r²SCAN+rVV10 run on Se-substitutional Pd in freestanding ML 2H-WSe2 (remark: not checked against measurements) finished: formation energy when neutral (from fcc Pd and solid Se) = 2.66 eV
DFT (r2SCAN) run on hydrogen-occupied oxygen vacancy (one H) in amorphous InGaZnO4, total charge -1, r(H–Zn) = 1.64 Å, r(H–In) = 2.08 Å, r(H···O) = 2.41 Å to the nearest O (remark: a learned potential made the glass; this method's wavenumbers just missed their lab check) finished: highest harmonic wavenumber of H = 1579 cm-1, Bader charge of H = -0.46 e